Simulation summary

[DFT-r2SCAN] triclinic K5SrNa2Ag4As4 (#1), intermediate pair: shortest distance between the two Sr atoms = 4.748 Å
[DFT-r2SCAN] SrHf7C8 (P4/mmm), far pair: shortest distance between the two Sr atoms = 4.680 Å